DFT results

PBE0-D3(BJ)//ωB97X-D3(BJ) run on the gas-phase dissociative ionization e⁻ + SeMeCl → SeCl + CH3⁺ + 2 e⁻ (remark: not checked against measurements) finished: thermochemical onset at 0 K = 12.57 eV
ωB97M-V/SMD//B3LYP-D4 run on second transition state in the aqueous cleavage of the Si-H bond of Si(OH)F2-H by F⁻, 3 further explicit waters, etchant at 1 mol/L, associative path; at this point: Si-O forms, Si-H breaks and 3 H transfers finished: Wiberg index of the scissile Si–H bond to the leaving group = 0.45, IAO partial charge of the central Si = 1.82 e, net atomic charge of the leaving H from IAO population analysis = -0.30 e, forming-bond Si–O Wiberg index = 0.54
ωB97M-V/SMD//B3LYP-D4 run on aqueous cleavage of the Si-C bond of Si(OH)3-C≡CH (a cluster model of a low-k film, as made or after a plasma) by acid hydrolysis with H3O⁺, 1 M etchant, 3 more waters treated explicitly, associative channel (remark: this method missed its lab check; probably too high, as the hydronium must stay beside the bond) finished: ΔG(separated reactants → reactant complex) at 25 °C = 31.5 kJ/mol, relative Gibbs energy of TS1 (Si-O formation, 25 °C, separated reactants taken as zero) = 78.3 kJ/mol, ΔG(INT) vs. separated reactants (adduct, 25 °C) = 73.6 kJ/mol, second transition-state free energy at 25 °C for silicon–carbon bond cleavage with 3 hydrogen transfers, referenced to infinitely separated reactants = 149.5 kJ/mol, G(product complex) − G(separated reactants) at 25 °C = -27.4 kJ/mol
r2SCAN with spin–orbit coupling run on Pt3Ga7 [Im-3m], r2SCAN structure finished: ρ₀λ figure of merit in the constant-mean-free-path approximation = 18.2 ×10⁻¹⁶ Ω m²
HSE06 on r2SCAN geometries run on amorphous InGaZnO₄ (a-InGaZnO₄), O atom (bonded to 1 In, 2 Ga and 1 Zn at 1.90 to 2.32 Å), pristine, quenched model 4 (remark: such values missed their lab check; a learned potential made the glass) finished: ¹⁷O quadrupolar coupling constant C_Q = 3.01 MHz
r2SCAN meta-GGA run on Si, substitutional sulfur next to substitutional tin, net magnetization 1 μB (q = +1), 0 μB (q = 0) (remark: such energies were too low in their lab check) finished: vertical emission energy for radiative electron capture at charge state +1 = 0.13 eV, vertical absorption energy for exciting an electron from the defect at charge 0 to the conduction band = 0.16 eV, photon energy of vertical emission on hole capture at charge 0, if radiative = 0.62 eV, E_opt (vertical), hole photoionization to the valence band from charge +1 = 0.64 eV
rev-vdW-DF2 run on dissociation step *Ir(CH₂CHCH₂)(CO)₃ → *Ir(CO)₃ + *CH₂CHCH₂ on the (111) facet of Ir (remark: this method puts whole depositions too far uphill; a bond is so stretched that an adsorbate may be little more than its pieces; a ligand is bound by another atom than usual) finished: reaction energy for separately adsorbed reactants and products = -0.43 eV
CCSD(T)//ωB97X-D3(BJ) run on gas-phase DEA reaction AsBr₃ + e⁻ → AsBr₂⁻ + Br (remark: not checked against measurements; a ground state's spin is unsure) finished: thermochemical onset at 0 K = 0.53 eV
HSE06+rVV10 on r2SCAN+rVV10 geometries run on single Nb atom on freestanding 1H-WS₂ monolayer with an S divacancy formed by removing the top and bottom S atoms of one column (remark: not checked against measurements) finished: activation energy for penetration of the sheet from the site where it lands = 3.99 eV
r2SCAN+rVV10 run on single O atom on a freestanding h-BN monolayer with one N vacancy, the relaxed defect's two sides differ, and one is called the upper, where it lands from below finished: height above the sheet's mid-plane = -0.08 Å, q_Bader(O) = -1.66 e, magnetic moment in the PAW sphere of O = 0.03 μB, nearest-neighbour O(guest)–B(sheet) separation = 1.44 Å, maximal single-atom displacement in the host sheet = 0.49 Å, total magnetic moment = 1 Bohr magnetons
PBEsol ΔSCF on HSE06 geometries run on SiO₂ on polar-face Al₀.₂₅Ga₀.₇₅N, O atom (bonded to 2 Si at 1.61 to 1.67 Å with an angle of 148°; 1.2 Å into the amorphous SiO2 from the interface at the N face (000-1) of Al0.25Ga0.75N) in a stack (remark: atoms' shifts narrowly missed their lab check; one small model of the interface) finished: oxygen 1s binding energy minus its average over the interior of the amorphous SiO₂ layer = -0.11 eV, O 1s binding energy shift without final-state screening, measured from the average line inside the amorphous SiO₂ = 0.40 eV, final-state contribution to the O 1s core-level shift relative to the mean line inside the amorphous SiO₂ = -0.51 eV
rev-vdW-DF2//r2SCAN+rVV10 run on H-passivated Si(001)-2×1, except at the reaction site, with a single subsurface Ge atom just below that site, reaction SiH2Cl2(g) → SiH2Cl* + Cl* (dissociative adsorption) at the two atoms of one dimer (bare Si and bare Si), 2.36 nm² simulation cell (remark: not checked against measurements) finished: adsorption energy of the reactant before it reacts (negative values mean binding) = -0.39 eV, ΔE_rxn from the separated reactants to the product = -2.23 eV
one-shot HSE06 on r2SCAN+rVV10 orbitals and geometries run on free-standing (111) slab of nonpolar orthorhombic (Pbcn) HfO₂ with 5 cation layers, 4.9 × 5.7 × 5.2 Å cell setting, bare surfaces, lateral lattice parameters relaxed, areas from the unrelaxed slab (remark: not checked against measurements; the film left that phase as it relaxed, and what it became depends on the search; the k-mesh can miss a band edge) finished: average ionization potential of the two surfaces = 8.00 eV, electron affinity referenced to the mean vacuum level of the two surfaces = 2.20 eV, theoretical band-gap energy (counting any surface states) = 5.80 eV
collision-limit rate theory on r2SCAN-D4//ωB97X-D3(BJ) run on homogeneous gas reaction in which TaF₅ and AlCl₃ swap ligands to yield TaClF₄ and AlCl₂F (remark: not checked against measurements; no saddle was found, and the real rate may be far lower; the pair may be trapped as a complex) finished: base-10 logarithm of an upper limit to the limiting high-pressure rate constant k∞ in cm³ molecule⁻¹ s⁻¹ at 100 °C = -10.0, base-10 logarithm of an upper limit to the limiting high-pressure rate constant k∞ in cm³ molecule⁻¹ s⁻¹ at 200 °C = -9.8, base-10 logarithm of an upper limit to the limiting high-pressure rate constant k∞ in cm³ molecule⁻¹ s⁻¹ at 300 °C = -9.7, base-10 logarithm of an upper limit to the limiting high-pressure rate constant k∞ in cm³ molecule⁻¹ s⁻¹ at 400 °C = -9.7
optB88-vdW//r2SCAN+rVV10 run on bare W(110) slab, dichlorobis(cyclopentadienyl)hafnium adsorbed on a full inhibitor layer of acetylacetone (enol) (bound by Hacac → C5H7O2* + ½ H2; 2.7 per nm²), 1.48 nm² periodic slab model (remark: not checked against measurements) finished: molecular E_ads, negative for exothermic adsorption = -0.66 eV
PBE0-D3(BJ)//ωB97X-D3(BJ) run on dipolar dissociation (DD) channel e⁻ + TaCl₂Br₂ → Br⁻ + [TaCl₂Br]⁺ + e⁻ (gas phase) (remark: not checked against measurements) finished: thermochemical onset at 0 K = 7.95 eV